DFT results

Compound, Symmetry, Theory, Result
Ni3CoSe2S2, Cmm2, r2SCAN, magnetic moment at the Co site 1.56 μB
Rb2AmP4O12, I-4, r2SCAN, magnetic moment at the Am site 6.35 μB
MoNi2Rh2, C2/m, r2SCAN, magnetic moment at the Mo site -0.04 μB
Y6In2N, Fm-3m, r2SCAN, magnetic moment at the Y site 0.03 μB
Sr2PuBr6, C2/m, r2SCAN+rVV10, magnetic moment at the Pu site 5.53 μB
VCrIrPt, Pmmm, r2SCAN, magnetic moment at the V site -1.17 μB; magnetic moment at the Cr site 2.64 μB
Ni12PtSb3, P4/mmm, r2SCAN, magnetic moment at the Pt site 0.25 μB
ScZrCu2, Cmcm, r2SCAN, magnetic moment at the Zr site 0.23 μB